Simulation summary

Neutral interstitial Zn (Zn_{i}) in trigonal ordered Cd0.5Zn0.5Te in P3m1 (supercell size: 36 atoms, reference: pure elements) was studied in r2SCAN meta-GGA, where its defect formation enthalpy ΔH_f equals 1.8 eV.
Within r2SCAN meta-GGA, a Ta atom occupying a Zn lattice site (Ta_{Zn}) in wurtzite ZnSe (doped with 4.17% tantalum) is found to have a lattice parameter a of 4.019 angstrom, a unit-cell edge length c of 6.584 angstrom and a change in average atomic volume of 1.170 %.